First-principles data

Within PBEsol+DMFT, Ga₃Rh₆Zr₂Hf in #71 is found to have a largest lasting moment of a d shell in the paramagnet of 0.064 μB, a largest instantaneous moment of a d shell of 1.207 μB and a mass enhancement of the quasiparticles of 1.055. Ta3NbW2Zn2 in I4mm was studied in PBEsol+DMFT, where its largest lasting moment of a d shell in the paramagnet equals 0.000 μB, its largest instantaneous moment of a d shell equals 1.744 μB and its mass enhancement of the quasiparticles equals 1.018. Within PBEsol+DMFT, MoCo in #221 (remark: not the ground state) is found to have a largest lasting moment of a d shell in the paramagnet of 1.021 μB, a largest instantaneous moment of a d shell of 1.830 μB and a mass enhancement of the quasiparticles of 2.407. Within PBEsol+DMFT, IrFe₄ in #87 is found to have a largest lasting moment of a d shell in the paramagnet of 2.199 μB and a largest instantaneous moment of a d shell of 2.574 μB. hexagonal niobium disilicide was studied in PBEsol+DMFT, where its largest lasting moment of a d shell in the paramagnet equals 0.080 μB, its largest instantaneous moment of a d shell equals 1.712 μB and its mass enhancement of the quasiparticles equals 1.067. Ti₂Se in #194 was studied in PBEsol+DMFT, where its largest lasting moment of a d shell in the paramagnet equals 0.102 μB, its largest instantaneous moment of a d shell equals 1.632 μB and its mass enhancement of the quasiparticles equals 1.214. Cr₂SrC₂ in #139 (+0.5% biaxial strain in the (001) plane) was studied in PBEsol+DMFT, where its largest lasting moment of a d shell in the paramagnet equals 0.552 μB, its largest instantaneous moment of a d shell equals 1.958 μB and its mass enhancement of the quasiparticles equals 1.479. MnRe3Ga4Si4 in I4mm was studied in PBEsol+DMFT, where its largest lasting moment of a d shell in the paramagnet equals 0.092 μB, its largest instantaneous moment of a d shell equals 1.761 μB and its mass enhancement of the quasiparticles equals 1.091. Within PBEsol+DMFT, AlFePtTi in #119 is found to have a largest lasting moment of a d shell in the paramagnet of 1.094 μB, a largest instantaneous moment of a d shell of 1.898 μB and a mass enhancement of the quasiparticles of 2.692. CoSrS₂O₈ in #12 (on the lattice of BaCoS2O8) was studied in PBEsol+DMFT, where its largest lasting moment of a d shell in the paramagnet equals 2.915 μB and its largest instantaneous moment of a d shell equals 2.931 μB. Within PBEsol+DMFT, V₃Ba₂O₉ in #4 (+2.25% uniaxial strain along [001], other dimensions held) is found to have a largest lasting moment of a d shell in the paramagnet of 0.990 μB and a largest instantaneous moment of a d shell of 1.576 μB. Within PBEsol+DMFT, AlRh₂Li in #225 is found to have a largest lasting moment of a d shell in the paramagnet of 0.048 μB, a largest instantaneous moment of a d shell of 1.110 μB and a mass enhancement of the quasiparticles of 1.120.